DFT results

Calculations on Bi 6-atom cluster on the bare (001) face of tetragonal W2N (β-Mo2N-type) (no reaction with the surface) with r2SCAN+rVV10 (remark: this method missed its lab check; a larger cell may hold a lower, longer shape; the program warned about an electronic state; the slab's magnetism may be an artefact; the surface is metastable, as it has a lower form) yield an energy of the heaped or upright form less the flat-lying form of 2.61 eV.
Calculations on the reactant complex (RC) for the abstraction BBr3(g) + SiCl3(g) → BBr2(g) + SiBrCl3(g) (multiplicity: doublet) with r2SCAN-D4//ωB97X-D3(BJ) (remark: not checked against measurements) yield a relative enthalpy ΔH at 298 K (isolated reactants taken as zero) of -43.7 kJ mol⁻¹.
Calculations on C on Si's site next to N on O's site in alpha-quartz SiO2 in P3221 (charge -1, C1 symmetry, local vibrational mode: the 3rd highest of 4, in a phonon gap) with r²SCAN (remark: the structure may be metastable in r2SCAN) yield a squared amplitude of the normalized mass-weighted eigenvector on a Si atom 1.63 Å from the defect N of 0.03.
Calculations on an O atom (bonded to 1 Ga and 2 Zn; 2.93 Å from the defect) at an O vacancy holding one H (charge +1; as H on metal; the missing O was bonded to 2 In and 1 Ga; nearest metals Ga at 2.0 Å, In at 2.1 Å, In at 2.7 Å, Ga at 3.0 Å and Zn at 3.3 Å) in amorphous InGaZnO4 of low density (5.53 g/cm³) with r²SCAN (remark: such values missed their lab check; a learned potential made the glass) yield a C_Q (e²qQ/h) of ¹⁷O of 5.12 MHz and an EFG asymmetry parameter η of 0.38.
With scalar-relativistic MP2, we obtain for the Si–Nb pair (neutral atoms, isolated) (pair energy minus the sum of the isolated-atom energies, lowest state found) (remark: not checked against measurements) an interaction energy at a separation of 1.2 Å of 42.62 eV, an interaction energy at a separation of 1.3 Å of 26.42 eV, an interaction energy at a separation of 1.4 Å of 16.11 eV, an interaction energy at a separation of 1.5 Å of 9.492 eV, an interaction energy at a separation of 1.6 Å of 4.956 eV and an interaction energy at a separation of 1.8 Å of -0.140 eV.
With PBEsol, we obtain for Cu randomly substituted for Al in RhAl in #221 (defect-to-lattice-site ratio 11.8:100, corresponding to 24% of the aluminum positions) a root-mean-square displacement of atoms from their ideal lattice positions of 0.03 Å and a largest principal strain against the perfect crystal at equal volume (in any cell, uncertain by up to 2 points) of 0.1 %.
Calculations on O_Si in c-Si (lowest formation energy configuration for each q) with HSE06 yield a ΔEf (q = 0) at a hydrostatic volume change ΔV/V0 = -1.5% of -156 meV, a ΔEf (q = 0) at a hydrostatic volume change ΔV/V0 = +1.5% of 132 meV, a formation energy shift for q = 0 under -2% in-plane biaxial strain on (001), energetically preferred orientation of -787 meV, a formation energy shift for q = 0 under +2% in-plane biaxial strain on (001), energetically preferred orientation of -11 meV, a formation energy at -1% strain under [110] uniaxial stress relative to the unstrained crystal, charge state 0, energetically most favourable orientation of -186 meV and a formation energy at +1% strain under [110] uniaxial stress relative to the unstrained crystal, charge state 0, energetically most favourable orientation of -1 meV.
With r2SCAN+rVV10, we obtain for antipolar orthorhombic (Pbca) ZrO2 with In on 6.25% of the cation sites and Nb on 6.25% of the cation sites (stress-free, one quasi-random Zr28In2Nb2O64 cell) (remark: not checked against measurements) a shortest axis of the pseudocubic unit cell of 5.025 Å, an intermediate edge length of the pseudocubic cell of 5.080 Å and a longest edge of the pseudocubic cell of 5.253 Å.
With r²SCAN, we obtain for the 12 O atoms (those within 4 Å of the defect) at an O vacancy holding one H (charge -1; as H on metal; the missing O was bonded to 2 In, 1 Ga and 1 Zn; nearest metals Ga at 1.9 Å, Zn at 1.9 Å, In at 2.1 Å, In at 2.3 Å and In at 3.7 Å) in amorphous phase of In-Ga-Zn-O with 3:1:2 cation stoichiometry (remark: not checked against measurements; a learned potential made the glass; metals trap two of the electrons, and in HSE06 such forms are almost never as stable as charge +1; without the cell's charged background, about 0.2 eV higher per unit of positive charge) an average initial-state O 1s core-level binding energy shift relative to the same atoms in the defect-free structure of -0.05 eV.
Calculations on RuAl in #221 (pure shear stress on the (110) plane in the [1-11] direction) with r²SCAN yield a ΔV/V0 at shear strain γ = 1.4% of 0.0 %, a ΔV/V0 at shear strain γ = 3.5% of 0.1 %, a ΔV/V0 at shear strain γ = 7% of 0.2 %, a ΔV/V0 at shear strain γ = 10.5% of 0.5 %, a ΔV/V0 at shear strain γ = 14% of 0.9 % and a ΔV/V0 at shear strain γ = 17.5% of 1.4 %.
With r²SCAN, we obtain for interstitial Cl in Al3Nb in I4/mmm (D022 structure) (remark: another form has nearly the same energy) an Ω_rel (supercell size: 256 sites) of 26.3 Å³ and a shortest defect–Al distance of 2.18 Å.
Calculations on the gas-phase reaction Hf(CH3)2Cp2 + Si(O)(OSiH3)2 → Hf(OSi(OSiH3)2(cyclo[CHCHCHCHCH]))(CH3)2Cp (second reactant: a molecular model of a silanone, which is an Si=O; surface modeled: silica) with PBE0-D3(BJ)//ωB97X-D3(BJ) (remark: not checked against measurements) yield a singlet TS enthalpy relative to isolated reactants (T = 298 K) of -11.7 kJ mol⁻¹.
Calculations on the gas-phase reaction SeH(NEtMe) → SeH(NHMe) + C2H4 with PBE0-D3(BJ) (remark: not checked against measurements) yield a 298 K reaction enthalpy of 98.4 kJ mol⁻¹ and an entropy of reaction, ΔS_rxn (T = 298 K, P = 1 bar) of 163 J/(mol K).
Calculations on the reaction ZrCl* + F* + SiCl4(g) → ZrCl2* + SiFCl3(g) at a top Zr atom (originally bonded to 6 F) on β-ZrF4(100) (1.54 nm² cell) with rev-vdW-DF2//r2SCAN+rVV10 (remark: not checked against measurements) yield a reaction energy of ligand uptake of -0.10 eV.
With LC-ωPBE + transition-state theory with a kT/h prefactor, we obtain for a N3≡Si• dangling bond near the Si3N4/GaN polar-face interfaces (1.0 Å into the amorphous Si3N4 from interface 2, the N face, (000-1), of GaN against Si3N4, total charge 0, reaction: Si• + H2 → Si-H + H) (remark: one path at one site in one model; the products have a lower arrangement; not checked against measurements) a log10 k_−1 (k_−1 in s⁻¹, reverse step, ZPE-corrected) at 125 °C of 10.9 and a log10 k_−1 (k_−1 in s⁻¹, reverse step, ZPE-corrected) at 400 °C of 11.9.
Calculations on an adatom of Bi on free-standing monolayer InSe with rev-vdW-DF2 yield a most stable charge state for EF at midgap of 1 e.